First-principles data

Compound & Symmetry & Method & Computed electronic band gap [eV] \\
\hline
VTa2AlTl2O10 & Pna21 & HSE & 3.56 \\